compound  space group  case  theory  remark  result
melt-quenched amorphous InGaZnO4 (quench rate 3 K/ps)  -  O atom (bonded to 2 In and 1 Ga at 1.90 to 2.13 Å), defect-free, quenched sample 4  LAK on r2SCAN geometries  such values missed their lab check; a learned potential made the glass  ¹⁷O quadrupole coupling C_Q (eQV_zz/h) 5.32 MHz
an N vacancy with added S near the interface of Si3N4 on Si(001)  -  0.1 Å into the Si from interface 1  TASK  one site in one model; shallow levels aren't counted  equilibrium charge state at EF = E_VBM of Si 1 e; stable charge state at the Si CBM 0.00 e
aqueous cleavage of the Ga-O bond of Ga(OH)2(H2O)-OZn(OH)(H2O)2 (a cluster model of an oxide of In, Ga, Zn or Sn, such as IGZO or ITO) by oxalic acid  -  3 further explicit waters, etchant at 1 mol/L, a path on which the metal first binds the new group  r2SCAN-D4/SMD//B3LYP-D4  this method missed its lab check; the vibrations don't confirm a saddle; includes the metal's uptake of water; the metal may hold too few waters; forms with a further bridge, which can be much lower, were left out  first transition-state free energy referenced to the reactants at infinite separation (gallium–oxygen bond formation, 25 °C) -26.0 kJ mol⁻¹
tetragonal P42/nmc phase of Hf0.5Zr0.5O2 with 1.56% of the O sublattice left vacant without charge compensation  -  clamped to the polar phase's (111) plane at -2% biaxial strain, in its own lowest orientation, one quasi-random Hf16Zr16O63 cell  DFT (PBEsol)  the same calculation in r2SCAN+rVV10 missed its lab check; the tetragonal cell is distorted, and is tetragonal only on average  mean static relative permittivity at constant strain 24.0; static εzz at fixed strain, z along the film normal and the fourfold axis at about 55° to z 19.8; smallest principal component of the clamped static dielectric tensor 17.2; intermediate principal value of the clamped static dielectric tensor 23.0; largest principal static relative permittivity ε^S 31.7
Bi2Ge3Te6  R3m, no. 160  r2SCAN structure  r2SCAN+SOC  without dispersion, so weakly bound layers or chains may lie too far apart; its Fermi surface is small, so slight doping could change this greatly; it has a gap, or nearly one, in some functional, so may be no metal  ballistic conductance per unit area across the (0001) plane 0.0128 ×10¹⁵ S/m²; ballistic conductance per unit area across the (10-10) plane 0.0219 ×10¹⁵ S/m²; ballistic conductance per unit area across the (11-20) plane 0.0224 ×10¹⁵ S/m²; ballistic conductance per unit area across the (10-11) plane 0.0219 ×10¹⁵ S/m²
ferroelectric HfO2 (space group Pca2_1) with aluminum on 12.5% of the cation sites filling contiguous a-normal cation layers in succession and compensated by vacancies on 3.12% of the oxygen sites  -  stress-free, Hf28Al4O62 cell  DFT-LDA  not checked against measurements  mean electronic dielectric constant 4.88
thermal ALD of Rh on Rh(111) using Rh(CH2CHCH2)(CO)2 and CH3CH(CH3)OH  -  doses: 10 Pa for 2 s then 100 Pa for 10 s, with 5 s purges  a mean-field microkinetic model on rev-vdW-DF2 (worse than guessing on published processes)  this model missed its lab check; the model has no sink for the precursor's carbon, so any that stays limits growth; no growth of Rh, with solid C favoured; that may be false, as this functional puts deposition too far uphill  net Rh atom uptake per ALD cycle at 100 °C 0.00 atoms/nm²; net Rh atom uptake per ALD cycle at 200 °C 0.051 atoms/nm²
P-doped wurtzite Al0.75Sc0.25N (2.08% anion substitution)  -  stress-free, one quasi-random Al36Sc12PN47 cell  r2SCAN+rVV10  -  c-axis longitudinal speed of sound under open-circuit conditions 9.37 km/s
reaction Ni(Me-amd)* → Ni(CH3NC(CH3)NCH2)* + H* on Ni(111)  -  Me-amd: N,N'-dimethylacetamidinate  rev-vdW-DF2  this method puts whole depositions too far uphill  reaction energy at infinite separation of the adsorbed species -0.17 eV
monoclinic HfO2  -  Hf vacancy, charge -1, spin 1/2, about C1 symmetry, nucleus: Hf with 7 O at 1.91 to 2.73 Å, 2.73 Å from the atom with the most spin  r2SCAN on HSE06 geometries  the state is in doubt  Voronoi spin population of the atom -0.005 electrons
fragmentation of adsorbed Mo(PF3)2 into Mo(PF3) and PF3 adspecies on Si-terminated t-MoSi2(112)  -  -  rev-vdW-DF2  this method missed its lab check  intrinsic activation energy of the surface step, from the adsorbed reactant 1.40 eV
reaction Ti(cyclo[CCHCHCHCHCH])* → Ti* + cyclo[CCHCHCHCHCH]* on Si-terminated C49-TiSi2(021) (axes a < c < b)  -  -  harmonic transition-state theory on RPBE//rev-vdW-DF2  -  lg(k_fwd/s⁻¹) at 200 °C -8.5; lg(k_fwd/s⁻¹) at 300 °C -4.7; lg(k_fwd/s⁻¹) at 400 °C -2.0; log₁₀(k_−1/s⁻¹), reverse step, per site with θ = 1 for each reacting adsorbate, T = 300 °C 0.9
2% biaxially tensile-strained free-standing ML 2H-WS2 containing one W_S defect  -  -  rev-vdW-DF2  such values missed their lab check  trap level Et − Ev (+/0) 0.39 eV; trap depth Ec − Et (+/0) 1.06 eV; (+1/0) charge transition level relative to the vacuum level -5.48 eV; trap level Et − Ev (0/-) 1.51 eV; trap depth Ec − Et (0/-) -0.06 eV; (0/-1) charge transition level relative to the vacuum level -4.36 eV
Pd segregant at the N-terminated Cu(111)/TiN(111) coincidence interface  -  one solute atom per 0.66 nm², matched at 4:3 surface cells, rotated by 30°, TiN strained by -2.4% and -2.4%  RPBE  the same calculation in r2SCAN missed its lab check; an idealized interface, with no sites tried inside the TiN  Rice-Wang change in work of separation per solute atom, solute on the TiN fracture surface (negative if embrittling) 1.44 eV
the gas-phase reaction Ti(NEt2)4 + HF → TiF(NEt2)3 + HNEt2  -  -  PBE0-D3(BJ)  -  modulus of the imaginary harmonic frequency of the transition structure 188 cm-1; breaking F-H bond length in the transition state 1.212 Å; breaking Ti-N bond length in the transition state 2.098 Å; length of the incipient N-H bond at the first-order saddle point 1.195 Å; length of the incipient Ti-F bond at the first-order saddle point 2.820 Å
electron-attachment-induced fragmentation of vapor-phase CH3CCl3 into CH3CCl2⁻ and neutral Cl  -  parent molecule: 1,1,1-trichloroethane  ωB97M-V//ωB97X-D3(BJ)  not checked against measurements  0 K thermochemical threshold energy 1.89 eV
polar orthorhombic (Pca21) Hf0.5Zr0.5O2 with Ti on 12.5% of the cation sites  -  stress-free, one quasi-random Hf14Zr14Ti4O64 cell, single domain, axis 1 the long one and 3 along the polarization as counted from fluorite  DFT (r2SCAN)  not checked against measurements; functionals disagree widely  piezoelectric stress constant e33 -2.26 C/m2
one Mo atom on a free-standing 1H-WS2 monolayer with a top-bottom S vacancy pair at the closest possible separation  -  where it lands  r2SCAN+rVV10  this method missed its lab check  d⊥ from the sheet mid-plane 1.95 Å
alpha-Al2O3  R-3c, no. 167  P at the Al position, charge +2, atom: Al with 6 O at 1.81 to 2.03 Å, 2.7 Å from the defect  r2SCAN ΔSCF  such values missed their lab check, which had only other elements  binding-energy shift of the Al 2p photoemission peak from its position in the defect-free material 1.00 eV; initial-state component of the aluminum 2p XPS chemical shift, referenced to the defect-free host 0.99 eV; final-state term of the Al 2p CLS (referenced to the defect-free bulk) 0.01 eV
B(OH)2-OSi(OH)3 + H3PO4 reaction in water (B–O cleavage, borosilicate glass cluster model)  -  3 further explicit waters, etchant at 1 mol/L, an alternative to the lowest path found, associative path  DLPNO-CCSD(T)/CBS//B3LYP-D4 plus ωB97M-V/SMD solvation  this method missed its lab check  Δ‡G at 25 °C (greatest increase from the reactants or any preceding local minimum) 62.5 kJ mol⁻¹
slab model of the orthorhombic Pca21 Hf0.5Zr0.5O2 (100) surface (free-standing, 6 cation layers)  -  polar axis c, Hf and Zr in alternate planes, with 1 × (O replaced by 2 Cl) on each face per 26 Å² cell  r2SCAN+rVV10  not checked against measurements  mean bond distance from O to its 3 nearest-neighbor cations at the surface the polarization points away from 2.10 Å; average partial charge (Bader) of O with cation coordination number 3 at the negative polar surface -1.33 e
amorphous SiO2 film surface with an areal OH density of 4.1/nm²  -  reaction O-H* + AlMe2(OiPr) → O-AlMe2* + iPrOH (AlMe2(OiPr) = isopropoxodimethylaluminium) at a full inhibitor layer of acetic acid (bound by AcOH + OH* → C2H3O2* + H2O; 3.4 per nm²), 1.45 nm² cell  r2SCAN+rVV10  one patch of a glass that a learned potential made; the slab has a lower form  shorter active H-O distance in the transition state 0.99 Å; transition-state H-O distance of the reacting pairs, longer of the two 1.70 Å; shorter active Al-O distance in the transition state 1.91 Å; transition-state Al-O distance of the reacting pairs, longer of the two 2.54 Å
Mo(NH3)F5(ad) → Mo(NH2)F5(ad) + H(ad) on β-Mo2N(001) (Mo/N-terminated)  -  -  optB88-vdW//rev-vdW-DF2  the same calculation in rev-vdW-DF2 missed its lab check  intrinsic activation energy of the surface step, from the adsorbed reactant 1.34 eV
H/Mo(110) with 14.3 H atoms nm⁻² adsorbed on the originally clean surface  -  reaction H(g) → H(surface), 0.84 nm² cell  rev-vdW-DF2//r2SCAN+rVV10  r2SCAN+rVV10 missed its lab check  avg. reaction energy, zero to current coverage -3.13 eV
(100) ScF3 at the fivefold site  -  reaction Sc* + 3 F* + 3 Al(CH3)3(g) → Sc vacancy + Sc(CH3)3(g) + 3 AlF(CH3)2(g) at a top Sc atom (originally bonded to 5 F), 1.62 nm² cell  r2SCAN+rVV10  this method missed its lab check on which materials etch; the vacancy's form may be peculiar to r2SCAN+rVV10  overall energy of reaction per atom etched 7.05 eV
Co  P6_3/mmc, no. 194  O interstitial migration, ferromagnetic  RPBE  this method missed its lab check on diffusivities  activation barrier for 3D migration neglecting zero-point vibrational energy 0.86 eV; Em (3D diffusion, with ZPE) 0.85 eV
cyclo[CCHCHCHCH] adsorbed on Al/Sc-terminated Al3Sc(111) precovered with 10.3 N per nm²  -  1.16 nm² cell  RPBE//rev-vdW-DF2  the same calculation in rev-vdW-DF2 missed its lab check on clean surfaces; the surface itself rearranges; may include a further rebuilding of the surface  formation energy ΔEf with respect to gaseous CH4 and H2 5.71 eV; change in adsorption energy relative to the clean surface (positive = weaker binding) -0.74 eV
amorphous In-Ga oxide (In:Ga = 1:2)  -  O atom (neighbours Ga at 1.90 Å (which has 5 O), In at 2.04 Å (6 O), In at 2.07 Å (5 O); 3.62 Å from the defect) at an O vacancy (charge 0; the missing O was bonded to 1 In and 2 Ga; nearest metals Ga at 1.4 Å, Ga at 2.0 Å, In at 2.1 Å, Ga at 3.4 Å and Ga at 3.4 Å)  DFT (r2SCAN)  such values missed their lab check; a learned potential made the glass  ¹⁷O quadrupole coupling C_Q (eQV_zz/h) 4.17 MHz; asymmetry parameter of the nuclear quadrupole interaction 0.48
bare RuAl(110)  -  surface Ru atom (bonded to H, 6 Al and 4 Ru; 0.1 Å above the adsorbate-free surface's top heavy atom; one of 2 alike) beside reacted BuSH (split into C4H9S (on Ru) and H (on Ru)), coverage 1.00 per nm²  RPBE ΔSCF on r2SCAN+rVV10 geometries  its lab check passed, but had no case like this; other products may be lower  Ru 3d5/2 BE shift from the substrate signal -0.07 eV
amorphous TiO2 with 4.1 OH per nm²  -  MoCl5 adsorbed on a full inhibitor layer of 3-hexyne (bound by hexyne + H* → C6H11*; 2.7 per nm²), less one molecule per cell,, 1.46 nm² cell, gas at 10 Pa  transition-state theory on rev-vdW-DF2//r2SCAN+rVV10  not checked against measurements; one patch of a glass that a learned potential made; with estimated vibrations  log₁₀ of the equilibrium fractional surface coverage of the undissociated molecule at 400 °C, reactions excluded -4.3
bare Cu(111) as against amorphous SiO2 with 4.1 × 10¹⁴ OH/cm²  -  initial uptake of bis(diethylamino)silane with no inhibitor, precursor at 10 Pa  transition-state theory on rev-vdW-DF2//r2SCAN+rVV10 (no better than guessing on published processes)  this method missed its lab check on sticking probabilities; first steps on ideal surfaces, not a film's selectivity; one patch of a glass that a learned potential made; the reference surface relaxed to a lower form; the slab has a lower form; this approach missed its lab check on selectivity; uptake on Cu(111) may be too high  log10 of the Cu(111)/SiO2 uptake rate ratio at 150 °C 0.4; log10 of the Cu(111)/SiO2 uptake rate ratio at 250 °C 1.7; log10 of the Cu(111)/SiO2 uptake rate ratio at 350 °C 2.7
gas-phase dissociative ionization e⁻ + CoCp(C2H4) → Co(C2H4) + Cp⁺ + 2 e⁻  -  -  PBE0-D3(BJ)//ωB97X-D3(BJ)  not checked against measurements; a ground state's spin is unsure  0 K thermochemical threshold energy 12.19 eV